DFT results

hydroxylated (-111) face of monoclinic-phase HfO2 bearing 2.3 terminal and 2.3 bridging OH groups per square nanometer, surface Hf atom (bonded to 6 O, and to 2 F of the adsorbate; 2.0 Å below the adsorbate-free surface's top heavy atom) beside the adsorbed product of the step O-MoF5* + H2O → O-MoF4(OH)* + HF (earlier: MoF6 binds at O-H and loses F as HF), adsorbed at a surface density of 0.76 × 10¹⁴ per cm² by PBEsol ΔSCF on r2SCAN+rVV10 geometries (remark: its lab check passed, but had no case like this; the product may have lower forms; less sure for a transition metal in a compound) → Hf 4f7/2 binding energy shift relative to the substrate peak 0.34 eV